Q: What does r²SCAN give for the (11-20) surface of SnGe [R-3m] (4.4 Å film, hydrogen-capped) (remark: doubtful: it includes the strain energy of another functional's geometry)?
A: The surface energy relative to the bulk and H2 molecules is 0.282 J/m².

Q: What does GGA-PBE give for the (100) surface of tetragonal ordered Ba0.5Sr0.5ZrO3 [I-42m, no. 121] (11.8 Å slab)?
A: The mean distance to the nearest neighbour is 2.155 Å, the distance between the film's outermost nuclei is 10.83 Å and the shortest distance between two atoms is 1.933 Å.

Q: What does HSE06+D3(BJ)-ATM give for tetragonal gold monochloride [I41/amd, no. 141]?
A: The calculated band gap is 2.3 eV.

Q: What does r²SCAN+D3(BJ) give for the (11-20) surface of rhombohedral ordered Cd0.5Zn0.5Se0.25Te0.75 [R3m, no. 160] (11.1 Å slab) (remark: doubtful: it includes the strain energy of another functional's geometry)?
A: The surface energy is 0.4 J/m2.

Q: What does MEAM (force field) give for the (110) surface of cubic aluminium nitride [Fm-3m, no. 225] (11.5 Å slab)?
A: The surface energy is 2.7 J/m2.

Q: What does r²SCAN give for neutral antisite hafnium on the zirconium sublattice (Hf_Zr) (next to 6 N) in trigonal HfZr2CN2 [P3m1, no. 156] (supercell of 24 atoms)?
A: The density of states within about 0.4 eV of the Fermi level is 0.281 states/eV per atom.

Q: What does GGA-PBE give for the (110) surface of cubic PbGe [F-43m, no. 216] (11.4 Å slab)?
A: The mean distance to the nearest neighbour is 2.785 Å, the distance between the film's outermost nuclei is 9.806 Å and the shortest distance between two atoms is 2.758 Å.

Q: What does r²SCAN+D3(BJ) give for the (111) surface of cubic gold [Fm-3m, no. 225] (11.8 Å slab)?
A: The density of states within about 0.2 eV of the Fermi level is 0.286 states/eV per atom.

Q: What does r²SCAN give for cubic ordered PbTe0.75S0.25 [Pm-3m, no. 221] (remark: doubtful: the cell and its end members may not have kept one structure)?
A: The energy of mixing from PbS and PbTe in the Fm-3m structure is 63.27 meV/atom.

Task: estimate the GGA-PBE result for neutral antisite nitrogen on the sulfur sublattice (N_S) in hexagonal Zr2N2S [P63/mmc, no. 194] (30 atoms per supercell, pure elements as reference) (remark: doubtful: it includes the strain energy of another functional's geometry).
Answer: formation energy 3.4 eV

Task: estimate the GGA-PBEsol result for a neutral O interstitial in ScBi2FeO6 [R3] (30-atom cell) (remark: not the ground state).
Answer: net spin moment of the cell 11 μB and largest spin moment on one atom 3.666 μB

Q: What does WC give for orthorhombic Al2GaP3 [Cmc21, no. 36] (remark: doubtful: it includes the strain energy of another functional's geometry)?
A: The formation energy is -0.5 eV/atom.

Task: estimate the LDA result for the (100) surface of tetragonal PtCu2 [I4/mmm, no. 139] (6.9 Å slab).
Answer: density of states within about 0.2 eV of the Fermi level 0.506 states/eV per atom

Q: What does vdW-DF2 give for the (0001) surface of rhombohedral Fe3Ni2 [R-3m, no. 166] (8.1 Å slab)?
A: The calculated band gap is 0.0 eV.

Task: estimate the HSE result for rhombohedral Sn3Si4Ge7 [R3m, no. 160].
Answer: calculated gap between filled and empty levels 0.092 eV

Q: What does SevenNet-0 (machine-learned potential) give for Ru9Hg3BC2 [P-3m1]?
A: The highest zone-centre vibration of the computed cell is 601.5 cm⁻¹ and the energy of mixing from Ru3HgC and Ru3HgB in the Pm-3m structure is -21.69 meV/atom.

Task: estimate the r²SCAN result for monoclinic Cu4Bi3SbS8 [Pm, no. 6].
Answer: formation energy -0.4 eV/atom

Task: estimate the PET-OMat-S+D3(BJ) (machine-learned potential) result for the (010) surface of orthorhombic CsRbSiBrI5 [Imm2, no. 44] (7.9 Å slab).
Answer: surface energy 0.2 J/m2

Task: estimate the PET-OMAD-S (machine-learned potential) result for CuPd2PAs [Pmm2].
Answer: volume 17 Å³/atom

Task: estimate the PBE+D3(BJ) result for WMo3STe7 [Pm].
Answer: lattice constant a 6.295 Å, lattice constant b 3.409 Å and lattice constant c 13.38 Å

Q: What does PET-OMat-S+D3(BJ) (machine-learned potential) give for trigonal tellurium [P3121, no. 152]?
A: The elastic constant C44 is 35.43 GPa and the Poisson's ratio (Hill average) is 0.339.
Experimentally, it has a C44 of 32.7 GPa (single crystal) and a Poisson's ratio of 0.33 (hexagonal).

Task: estimate the MACE-MPA-0 (machine-learned potential) result for the (100) surface of polar orthorhombic zirconium oxide (5.3 Å slab) (remark: doubtful: the cells may differ in a second way, such as a distortion that only some of them made, so their differences needn't come from the stated change).
Answer: surface energy 0.9 J/m2
When ZrO2 (amorphous) is measured, the mean surface energy is 0.7 J/m² (surface enthalpy, derived from experimental data).

Q: What does TPSS give for rhombohedral Ti4C3N [R-3m, no. 166]?
A: The density of states within about 0.4 eV of the Fermi level is 0.214 states/eV per atom.

Q: What does GGA-PBE give for a phosphorus dopant on a germanium site (P_Ge) (site 3 of 3) in trigonal SnSi5Ge6 [P31m, no. 157] (1-in-18 replacement) (remark: doubtful)?
A: The substitution energy is 0.2 eV.

Task: estimate the GGA-PBEsol result for the (010) surface of monoclinic BaPbSn2S4 [C2/m, no. 12] (4.2 Å slab).
Answer: calculated smallest direct gap 1.978 eV

Q: What does r²SCAN give for the (100) surface of Au3In [Pmmn] (4.7 Å film)?
A: The work function is 4.6 eV.

Task: estimate the LDA result for an antimony dopant on a tin site (Sb_Sn) in trigonal TiSnS3Se [P3m1, no. 156] (1-in-4 replacement).
Answer: substitution energy 1.0 eV

Task: estimate the GGA-PBEsol result for Bi substituting for Zn (site 2 of 4) in MgZn4SSe4 [R3m] (1 in 12).
Answer: substitution energy 2.2 eV

Task: estimate the WC result for In2AlGaP4 [Pm].
Answer: volume 23 Å³/atom

Q: What does MACE-MPA-0 (machine-learned potential) give for orthorhombic LaNiZnSi [Cmmm, no. 65]?
A: The bulk modulus is 81 GPa.

Task: estimate the HSE06@PBE result for tetragonal ordered Mg0.8Zn0.2Se [I4/m, no. 87].
Answer: calculated widest gap near the Fermi level 1.784 eV and calculated gap between filled and empty levels 1.784 eV

Q: What does GGA-PBEsol give for the (110) surface of L10 NiFe [P4/mmm, no. 123] (5.2 Å slab)?
A: The density of states within about 0.2 eV of the Fermi level is 1.028 states/eV per atom and the largest spin moment on one atom is 2.928 μB.